According to ωB97X-D3(BJ), gaseous Mn(OAc)2⁺ (quintet, cation of: bis(acetato)manganese) has a distance from central Mn to ligand O of 1.908 Å, a smallest angle subtended at manganese by two bonded oxygen atoms of 69 degrees and a maximum O-Mn-O angle of 180 degrees.